Formula; System; Method; Remark; Result
amorphous Al2O3 with 7.2 OH per nm²; inhibitor layer of iodoethane (bound by EtI + H* → C2H5* + HI), 1.11 nm² cell; r2SCAN+rVV10; "this method missed its lab check on layers' densities and losses; one patch of a glass that a learned potential made; the full layer is unfavourable at 200 °C and 100 Pa; the slab has a lower form"; "coverage-dependent reaction energy per added molecule (3.6 to 4.5 molecules per nm²) 0.55 eV; coverage-dependent reaction energy per added molecule (4.5 to 5.4 molecules per nm²) 0.91 eV"
a-SiO₂ slab with 4.1 surface OH per nm²; inhibitor layer of 2,2,6,6-tetramethyl-3,5-heptanedione (enol) (bound by Hthd + OH* → C11H19O2* + H2O), A = 1.45 nm² per cell; HSE06-D3(BJ)//r2SCAN+rVV10; "r2SCAN+rVV10 missed its lab check on layers' densities and losses; one patch of a glass that a learned potential made; the full layer is unfavourable at 200 °C and 100 Pa; the slab has a lower form"; "coverage-dependent reaction energy per added molecule (0.7 to 1.4 molecules per nm²) 0.16 eV; coverage-dependent reaction energy per added molecule (1.4 to 2.1 molecules per nm²) 1.47 eV"
amorphous Si₃N₄ with surface densities of 4.3 NH₂ and 4.3 NH per nm²; inhibitor layer of butanethiol (bound by BuSH + NH2* → C4H9S* + NH3), A = 1.16 nm² per cell; rev-vdW-DF2//r2SCAN+rVV10; "r2SCAN+rVV10 missed its lab check on layers' densities and losses; one patch of a glass that a learned potential made; the slab has a lower form; this layer may not form"; "coverage-dependent reaction energy per added molecule (0 to 0.9 molecules per nm²) -0.37 eV; coverage-dependent reaction energy per added molecule (0.9 to 1.7 molecules per nm²) -0.38 eV; coverage-dependent reaction energy per added molecule (1.7 to 2.6 molecules per nm²) -0.41 eV; coverage-dependent reaction energy per added molecule (2.6 to 3.4 molecules per nm²) 0.04 eV"
clean W(110) surface; inhibitor layer of butylphosphonic acid (bound by BuPO3H2 → PC4H10O3* + ½ H2), A = 1.48 nm² per cell; optB88-vdW//r2SCAN+rVV10; "r2SCAN+rVV10 missed its lab check on layers' densities and losses; its electronic state is in doubt"; "coverage-dependent reaction energy per added molecule (4.7 to 5.4 molecules per nm²) -2.50 eV; coverage-dependent reaction energy per added molecule (5.4 to 6.1 molecules per nm²) 0.07 eV"
Si(111), with one H on each top Si atom; ordered monolayer of the alkene C14H28 (Si-H* + R-CH=CH2 → Si-CH2CH2R*, R = dodecyl); optB88-vdW on rev-vdW-DF2 geometries; "not checked against measurements; a small difference, which magnifies errors"; "reaction energy per additional molecule as coverage goes from 3.13 to 3.91 nm⁻² (negative if favourable) -3.1 eV; reaction energy per additional molecule as coverage goes from 3.91 to 5.21 nm⁻² (negative if favourable) -0.1 eV"
clean Pt(111) surface; inhibitor layer of butanal (bound by butanal → C4H7O* + ½ H2), A = 1.67 nm² per cell; RPBE//r2SCAN+rVV10; r2SCAN+rVV10 missed its lab check on layers' densities and losses; "coverage-dependent reaction energy per added molecule (4.2 to 4.8 molecules per nm²) 0.95 eV; coverage-dependent reaction energy per added molecule (4.8 to 5.4 molecules per nm²) 1.73 eV; coverage-dependent reaction energy per added molecule (5.4 to 6 molecules per nm²) 2.77 eV"
bare Ru(0001) surface; ordered monolayer of the alcohol C8H18O (R-OH → RO* + ½ H2, R = octyl); r2SCAN+rVV10 on rev-vdW-DF2 geometries; "not checked against measurements; a small difference, which magnifies errors"; "reaction energy per additional molecule as coverage goes from 3.97 to 4.54 nm⁻² (negative if favourable) -1.9 eV; reaction energy per additional molecule as coverage goes from 4.54 to 5.29 nm⁻² (negative if favourable) -1.0 eV"
bare (100) face of TiN; inhibitor layer of 1,3-dimethylimidazol-2-ylidene (bound by IMe → C5H7N2* + ½ H2), A = 1.78 nm² per cell; RPBE//r2SCAN+rVV10; r2SCAN+rVV10 missed its lab check on layers' densities and losses; coverage-dependent reaction energy per added molecule (3.4 to 3.9 molecules per nm²) 2.38 eV
clean (1̄11) surface of monoclinic HfO₂; ordered monolayer of the phosphonic acid C4H11O3P (R-PO(OH)2 → RPO3H* + H*, R = butyl, H* on a surface anion); rev-vdW-DF2; "not checked against measurements; a small difference, which magnifies errors; at one density or more, a proton has passed between the heads, so the equation gives their average form; at one density or more, protons moved, so the layer isn't quite the equation's product"; reaction energy per additional molecule as coverage goes from 2.29 to 4.58 nm⁻² (negative if favourable) -2.1 eV
bare wurtzite ZnO(10-10); ordered monolayer of the thiol C8H18S (R-SH → RS* + H*, R = octyl, H* on a surface anion); r2SCAN+rVV10 on rev-vdW-DF2 geometries; "not checked against measurements; a small difference, which magnifies errors"; "reaction energy per additional molecule as coverage goes from 2.98 to 3.98 nm⁻² (negative if favourable) -2.3 eV; reaction energy per additional molecule as coverage goes from 3.98 to 4.47 nm⁻² (negative if favourable) -1.8 eV"
a-TiO₂ slab with 4.1 surface OH per nm²; inhibitor layer of 3-hexyne (bound by hexyne + H* → C6H11*), A = 1.46 nm² per cell; optB88-vdW//r2SCAN+rVV10; "r2SCAN+rVV10 missed its lab check on layers' densities and losses; one patch of a glass that a learned potential made; sensitive to the site"; "coverage-dependent reaction energy per added molecule (0 to 0.7 molecules per nm²) -2.06 eV; coverage-dependent reaction energy per added molecule (0.7 to 1.4 molecules per nm²) -1.82 eV; coverage-dependent reaction energy per added molecule (1.4 to 2 molecules per nm²) -1.85 eV; coverage-dependent reaction energy per added molecule (2 to 2.7 molecules per nm²) -1.72 eV; coverage-dependent reaction energy per added molecule (2.7 to 3.4 molecules per nm²) -1.34 eV"
pristine C54-TiSi₂(001); inhibitor layer of acetylacetone (enol) (bound by Hacac → C5H7O2* + H*), A = 1.57 nm² per cell; RPBE//r2SCAN+rVV10; "r2SCAN+rVV10 missed its lab check on layers' densities and losses; the slab has a lower form"; "coverage-dependent reaction energy per added molecule (0 to 0.6 molecules per nm²) -1.71 eV; coverage-dependent reaction energy per added molecule (0.6 to 1.3 molecules per nm²) -1.16 eV; coverage-dependent reaction energy per added molecule (1.3 to 1.9 molecules per nm²) -1.38 eV; coverage-dependent reaction energy per added molecule (1.9 to 2.6 molecules per nm²) -0.69 eV; coverage-dependent reaction energy per added molecule (2.6 to 3.2 molecules per nm²) 3.04 eV"
bare Mo(110); ordered monolayer of the phosphonic acid C12H27O3P (R-PO(OH)2 → RPO3* + H2, R = dodecyl); rev-vdW-DF2; "not checked against measurements; a small difference, which magnifies errors"; "reaction energy per additional molecule as coverage goes from 3.58 to 4.09 nm⁻² (negative if favourable) -3.3 eV; reaction energy per additional molecule as coverage goes from 4.09 to 4.77 nm⁻² (negative if favourable) -3.9 eV"
bare Cu(111); inhibitor layer of 3-hexyne (bound by hexyne → C6H9* + ½ H2), 1.48 nm² cell; r2SCAN+rVV10; this method missed its lab check on layers' densities and losses; "coverage-dependent reaction energy per added molecule (0 to 0.7 molecules per nm²) -0.95 eV; coverage-dependent reaction energy per added molecule (0.7 to 1.3 molecules per nm²) -0.86 eV; coverage-dependent reaction energy per added molecule (1.3 to 2 molecules per nm²) -0.86 eV; coverage-dependent reaction energy per added molecule (2 to 2.7 molecules per nm²) -0.57 eV; coverage-dependent reaction energy per added molecule (2.7 to 3.4 molecules per nm²) 0.09 eV"
bare Cu2O(111); ordered monolayer of the alcohol C10H5F17O (R-OH → RO* + H*, R = 1H,1H,2H,2H-perfluorodecyl, H* on a surface anion); rev-vdW-DF2; "not checked against measurements; a non-stoichiometric surface may be more stable; a small difference, which magnifies errors; at one density or more, protons moved, so the layer isn't quite the equation's product; at one density or more, includes a rearrangement of the surface; at one density or more, the reference surface relaxed to a lower form"; reaction energy per additional molecule as coverage goes from 1.61 to 2.15 nm⁻² (negative if favourable) -1.6 eV
clean (001) surface of monoclinic WO₃; ordered monolayer of the phosphonic acid C18H39O3P (R-PO(OH)2 → RPO3H* + H*, R = octadecyl, H* on a surface anion); rev-vdW-DF2; "not checked against measurements; a small difference, which magnifies errors; at one density or more, protons moved, so the layer isn't quite the equation's product"; reaction energy per additional molecule as coverage goes from 1.84 to 3.69 nm⁻² (negative if favourable) -3.4 eV